Formula; Symmetry; Case; Method; Result; lab value
MoPd4; I4/mmm; -; r2SCAN+SOC; mean density of states in a window of roughly ±0.2 eV centred on EF 0.940 states/eV per atom; -
tin(IV) sulfide; Fd3̄m; at 3 GPa; PBEsol+D3(BJ); calculated band-gap energy 0.65 eV; SnS2 (P-3m1) at ambient pressure: band gap = 2.2 eV (298 K, direct)